First-principles data

PET-OMat-S (machine-learned potential) run on C2 Se2 Sn1 Ti3 (#156) finished: lowest optical phonon frequency at Γ (imaginary shown as negative) = 31.89 cm⁻¹
PET-OMat-S (machine-learned potential) run on Mo4 Ta3 (#160) (remark: without LO-TO splitting) finished: highest Γ-point phonon frequency = 228 cm⁻¹
evGW0@r2SCAN run on ordered PbHf0.5Zr0.5O3 (#123), keeping the Pb2HfTiO6 lattice finished: computed E_gap = 2.63 eV
DFT (r2SCAN) run on Co1 Fe6 (#166), at 1.5 GPa finished: net spin moment = 2.51 Bohr magnetons per atom
DFT (PBEsol) run on Fe8Ag (I4/mmm) finished: computed E_gap = 0.00 eV
PET-OMat-S (machine-learned potential) run on Ta7Co (Im-3m) finished: v_L (polycrystal) = 3.961 km/s, transverse elastic wave velocity in the polycrystal = 1.678 km/s, Debye temperature from elastic constants = 218.4 K
MACE-MPA-0 (machine-learned potential) run on La3YLu2O9 (P3m1) finished: lowest optical phonon frequency at Γ (imaginary shown as negative) = 43.82 cm⁻¹
DFT (r2SCAN) run on Co5 Hf6 Mo1 (#71) finished: mass density = 12.54 g cm⁻³, mean NN distance = 2.738 Å, a-axis length = 4.505 Å, unit-cell parameter b = 6.356 Å, cell length c = 13.52 Å, average distance from the Hf site to its 14 nearest neighbors = 2.939 Å
EAM (force field) run on Mo5 Ni1 (#65) finished: volume per atom = 15.2 Å3/atom
SCAN run on HfZrSe2Te2 (P-3m1) finished: D(E) averaged from about 0.4 eV below to about 0.4 eV above E_F = 0.182 states/eV per atom
HSE06@PBE run on Br1 Cl2 Cs3 (#187) finished: computed E_gap = 5.70 eV
DFT (r2SCAN) run on Au3Ag2Zn (Cmmm), -1.5% uniaxial strain along [100] finished: volume per atom = 16.9 Å3/atom
GFN1-xTB (tight binding) run on ordered Mo0.125W0.875 (#123) finished: volume per atom = 17.2 Å3/atom
hybrid DFT (HSE06) run on Cu1 N3 (#141), at 2 GPa finished: computed smallest valence-to-conduction band gap at the same k-point = 1.908 eV; vs experiment: Cu1 N3 (I41/a) at ambient pressure: band gap 4.17 eV
GAM run on Fe1 Ge2 Rh1 Sr2 (#115), keeping the Sr2RhFeSi2 lattice finished: D(E) averaged from about 0.2 eV below to about 0.2 eV above E_F = 0.946 states/eV per atom, spin polarisation in the vicinity of the Fermi level = -23.41 %, maximum spin magnetic moment on a single atom = 2.777 μ_B
WC run on Bi4 Co1 Rh3 S4 (#146) (remark: doubtful: it includes the strain energy of another functional's geometry) finished: formation energy from the elements = -0.42 eV atom⁻¹